r2SCAN+rVV10 gives the etch step (*O)3SiF + HCOOH(g) → (*O)2SiF(OCHO) + *OH (HCOOH breaking the Si-O back bond) on amorphous SiO2 with 4.1 OH per nm² (at the Si that starts bonded to F at 1.59, O at 1.60, O at 1.61 and O at 1.63 Å, whose 1.63 Å bond breaks, 1.45 nm² cell) (remark: one patch of a glass that a learned potential made; one site of one small amorphous model; the reference surface relaxed to a lower form; the surface is metastable, as it has a lower form; charges from the smooth valence density) a total Bader charge of the atoms that came from the gas (at the transition state) of -0.07 e and a total Bader charge of the atoms that came from the gas (with the products adsorbed) of -0.13 e.
LDA on rescaled PBEsol geometries predicts that the (5 0 1) surface of Ir [#225] (non-reconstructed, misoriented from the (100) plane) (remark: not checked against measurements) has a work function of 5.64 eV. Measurements on Ir (A1 (fcc), Fm-3m) find a work function of 5.03 eV (thermionic emission).
DFT-LDA predicts that P21/c HfO₂ with 6.25% of the cations replaced by Sr, charge-balanced by O vacancies at 3.12% site concentration (film constrained in plane to the (111) net of the polar phase, biaxially strained by +2%, own lowest-energy orientation, alloy modeled by one Hf₃₀Sr₂O₆₂ SQS) (remark: not checked against measurements) has a mean static permittivity (at fixed strain) of 18.5, a static permittivity normal to the film (at fixed strain, with its long axis at about 55° to the film's normal, its twofold axis at about 55° to the film's normal and the normal within its obtuse angle) of 19.8, a mean optical permittivity of 5.01, a lowest principal static permittivity (at fixed strain) of 15.7, a middle principal static permittivity (at fixed strain) of 19.5 and a highest principal static permittivity (at fixed strain) of 20.4.
DD-r2SCAN predicts that a P-for-O substitution in monoclinic HfO₂ (O site with 3 Hf ligands, mean bond length 2.08 Å, net spin moment 0 μB when the charge is +7 and 1 μB when it is +6) (remark: it has rearranged away from the named sites; one charge is never the lowest (negative U); an unsure charge correction; the host also self-traps holes; such values missed their lab check) has a vertical emission energy if radiative (hole capture at charge +6) of 0.84 eV and a vertical photoionization energy (hole release from charge +7) of 4.89 eV.
scalar-relativistic LDA gives an isolated pair of neutral Nb and Hf atoms (lowest electronic state found, spin-unrestricted) (remark: unlike r2SCAN's) a net number of unpaired spins (0.35 Å apart) of 3 and a net number of unpaired spins (1.8 Å apart) of 3.
r2SCAN+rVV10 gives the etch step (*GeH)(*Si)2SiH + H2O(g) → (*GeH)(*Si)SiH(OH) + *SiH (H2O breaking the Si-Si back bond) on (100)-oriented Si₀.₅Ge₀.₅ with a 2×1 surface whose dimer atoms each carry one H (central Si, starting bonds to H/Si/Si/Ge = 1.49/2.35/2.36/2.46 Å, dissociation of the 2.36 Å bond, 1.22 nm² per cell) (remark: its k-points omit Γ, so the gap may be too wide; one random arrangement of the alloy) a highest occupied level of the slab (before the step, relative to vacuum) of -5.06 eV and a lowest unoccupied level of the slab (before the step, relative to vacuum) of -3.38 eV.
B3LYP-D4/C-PCM predicts that the first intermediate in the aqueous oxidation of the Si-Si bond of Si(OH)3-SiH3 (a cluster model of silicon) by H2O2 (3 further explicit waters, etchant at 1 mol/L, multistep oxidation; at this point: adduct) has a Si-Si distance (bond to the leaving group) of 2.376 Å.
HSE06 (partly with r2SCAN force constants) + T-matrix and Boltzmann transport gives a P-for-Sn substitution in cassiterite (SnO₂) (charge state +1, free-carrier scattering neglected, defect concentration 1 × 10²⁰ cm⁻³, directionally averaged) (remark: the same calculation in r2SCAN missed its lab check on dopants that give free carriers; the defect's scattering is probably a little low) a lattice thermal conductivity at 300 K (with only the defect's force-constant change) of 37.6 W/(m K).
PBEsol ΔSCF on r2SCAN+rVV10 geometries predicts that a C atom (bonded to 2 H and 2 C; one of 2 alike) of intact adsorbed Ru(EtCp)2 on clean (1̄11) face of ZrO₂ in the monoclinic phase (areal coverage of 0.75 per square nanometer) (remark: its lab check passed, but had no case like this) has a core-level C 1s binding energy (from the vacuum level of the adsorbate-free surface, calibrated to one measured line) of 290.46 eV.
hybrid DFT (HSE06) predicts that the H–H complex (Hᵢ–Hᵢ) in periclase (MgO) (charge +1, spin 1/2, about D2h symmetry, nucleus: Mg with 2 H at 1.91 Å and 4 O at 1.95 to 2.07 Å, 2.51 Å from the atom with the most spin, mean of 2 alike) (remark: this charge is never the stable one; the isotropic part lacks core polarization) has a principal ²⁵Mg hyperfine value (smallest in size) of -16.7 MHz, a principal ²⁵Mg hyperfine value (middle in size) of -16.8 MHz and a principal ²⁵Mg hyperfine value (largest in size) of -22.1 MHz.
hybrid DFT (HSE06) gives a Te-for-O substitution in monoclinic Ga₂O₃ (O site with 3 Ga ligands, mean bond length 1.91 Å, net spin moment 1 μB when the charge is +5 and 0 μB when it is +4) (remark: it has rearranged away from the named sites; one charge is never the lowest (negative U); the same atoms are lower as another defect; an unsure charge correction; the host also self-traps holes; such barriers missed their lab check, and real ones can be far lower) a classical capture barrier from the configuration-coordinate curves (hole capture at charge +4) of 0.00 eV and a Marcus capture barrier (hole capture at charge +4) of 0.01 eV.
HSE06 on r2SCAN geometries predicts that an O atom (bonded to 1 In and 2 Zn at 2.00 to 2.05 Å) in amorphous In-Ga-Zn oxide (In:Ga:Zn = 5:1:6) (defect-free, quenched sample 4) (remark: such values missed their lab check; a learned potential made the glass) has a quadrupole coupling C_Q of ¹⁷O of -4.28 MHz.